Computed values

| compound | space group | case | method | remark | calculated band-gap energy [eV] |
|---|---|---|---|---|---|
| ZrNb2Mo2 | - | (001) film, about 9 Å thick (on the ordered crystal's own axes) | HSE06 | - | 0.00 |
| As4 Mg2 Si1 Sn1 | #82 | - | r2SCAN | - | 1.56 |
| Rh3 Ti2 | #139 | (001)-oriented surface, 7.5 Å film | rMS-RPBEl | - | 0.00 |
| Ba5 Ga1 Mg4 | #123 | (110)-oriented surface, 8.8 Å film | PBEsol | - | 0.00 |
| Au1 Rb1 Te1 | #194 | (11-20)-oriented surface, 9.4 Å film | HSE06 | - | 2.57 |
| dicesium uranium hexabromide (Cs₂UBr₆) | #225 | (111)-oriented surface, 19.1 Å film | PBEsol+SOC | doubtful | 0.00 |
| SrHN | Cmcm | - | HISS | - | 3.00 |
| Pt1 Ru1 | #129 | (110)-oriented surface, 7.6 Å film | HSEsol | - | 0.00 |